Calculated properties

LiGaS2 (I-42d) | GGA-PBEsol | energy of formation -1.04 eV/atom